DFT results

1. Cd2EuSb2 in P-3m1, (10-11) facet, t_film = 10.7 Å: r²SCAN specific surface energy 0.37 J m-2
2. FeIr2Ti3 in P4/mmm, (101) facet, t_film = 5.6 Å: HSE (remark: doubtful: it includes the strain energy of another functional's geometry) specific surface energy 2.77 J m-2
3. BaCu2Ga5 in Immm, (010) facet, t_film = 14.2 Å: GGA-PBEsol specific surface energy 1.00 J m-2
4. HgSSeZn in R3m, (11-20) facet, t_film = 8.1 Å: GGA-PBEsol specific surface energy 0.19 J m-2
5. Cu2In in Cmcm, (001) facet, t_film = 10.7 Å: MACE-MPA-0 (machine-learned potential) specific surface energy 0.78 J m-2
6. CdGeN2 in Pna21, (010) surface, 6.9 Å film: HSEsol+SOC (remark: doubtful: it includes the strain energy of another functional's geometry) specific surface energy 1.67 J m-2
7. AgGaMgPt in F-43m, (110) facet, t_film = 8.9 Å: PET-OMAD-S (machine-learned potential) specific surface energy 0.89 J m-2
8. Fe3Mn in P63/mmc, (0001) facet, t_film = 7.8 Å: MEAM (force field) specific surface energy 1.91 J m-2
9. As2AuHf6 in P-62m, (10-10) facet, t_film = 12.8 Å: SOGGA (remark: doubtful: it includes the strain energy of another functional's geometry) specific surface energy 1.99 J m-2
10. Fe3MnNi3Pt in Imm2, (010) facet, t_film = 9.0 Å: r²SCAN specific surface energy 2.25 J m-2
11. AlC4Nb2Ti in C2/m, (010) facet, t_film = 4.6 Å: r²SCAN specific surface energy 3.44 J m-2
12. ordered PbSe0.8Te0.2 in Immm, (001) facet, t_film = 10.9 Å: BEEF-vdW (remark: doubtful: it includes the strain energy of another functional's geometry) specific surface energy 0.45 J m-2
13. InLa4Te3 in I4/mmm, (100) facet, t_film = 16.0 Å: HSE (remark: doubtful: it includes the strain energy of another functional's geometry) specific surface energy 0.50 J m-2
14. Cd3SSeTe in Cc, (010) facet, t_film = 3.8 Å: PET-OMat-S (machine-learned potential) specific surface energy 0.18 J m-2
15. Mg2Pb3S3Se2 in R3m, (11-20) facet, t_film = 8.1 Å: PET-OMAD-S (machine-learned potential) (remark: doubtful: the cells may differ in a second way, such as a distortion that only some of them made, so their differences needn't come from the stated change) specific surface energy 0.41 J m-2
16. Al2AuZr2 in P4/mbm, (100) facet, t_film = 19.7 Å: WC (remark: doubtful: it includes the strain energy of another functional's geometry) specific surface energy 2.06 J m-2
17. CrMoN4Ta2 in P-6m2, (11-20) facet, t_film = 4.2 Å: PET-OMat-S (machine-learned potential) specific surface energy 2.08 J m-2
18. GaPdRhZn in F-43m, (110) facet, t_film = 4.2 Å: GGA-PBEsol specific surface energy 1.53 J m-2
19. Ca4Mg in I4/m, (101) facet, t_film = 11.1 Å: PET-OMat-S (machine-learned potential) specific surface energy 0.52 J m-2
20. Co2Fe3Pt4 in C2/m, (001) facet, t_film = 15.0 Å: BLYP (remark: doubtful: it includes the strain energy of another functional's geometry) specific surface energy 1.57 J m-2
21. Al5TaTi4 in P4/mmm, (110) facet, t_film = 7.9 Å: EAM (force field) specific surface energy 1.14 J m-2
22. AuCu4Y5 in P4/mmm, (110) facet, t_film = 9.8 Å: GGA-PBEsol specific surface energy 1.16 J m-2
23. Al2Ni in I4/mmm, (100) facet, t_film = 4.0 Å: r²SCAN specific surface energy 1.59 J m-2
24. Cu2GeTe3 in Imm2, (010) facet, t_film = 6.3 Å: HSE (remark: doubtful: it includes the strain energy of another functional's geometry) specific surface energy 0.27 J m-2
25. BV in I41/amd, (110) facet, t_film = 5.3 Å: r²SCAN specific surface energy 3.50 J m-2
26. RuTi2W in P4/mmm, (110) facet, t_film = 4.3 Å: HSE (remark: doubtful: it includes the strain energy of another functional's geometry) specific surface energy 2.65 J m-2
27. CHf2In in R3m, (11-20) facet, t_film = 9.8 Å: HSE (remark: doubtful: it includes the strain energy of another functional's geometry) specific surface energy 2.35 J m-2
28. Cd2Rb2SSe2 in C2/m, (110) facet, t_film = 12.2 Å: r²SCAN specific surface energy 0.33 J m-2
29. PdAl4Si in I41/amd, (110) surface, 10.5 Å film: r2SCAN+SOC (remark: doubtful: it includes the strain energy of another functional's geometry) specific surface energy 1.15 J m-2
30. SrMgSe2 in R-3m, (10-10) surface, 9.5 Å film: r²SCAN (remark: doubtful: the cells may differ in a second way, such as a distortion that only some of them made, so their differences needn't come from the stated change) specific surface energy 0.76 J m-2
31. InLiMgO3 in Imm2, (010) facet, t_film = 8.6 Å: SCAN (remark: doubtful: it includes the strain energy of another functional's geometry) specific surface energy 1.04 J m-2
32. VNb2TaO8 in Imm2, (010) surface, 6.8 Å film: GGA-PBEsol (remark: not the ground state) specific surface energy 0.75 J m-2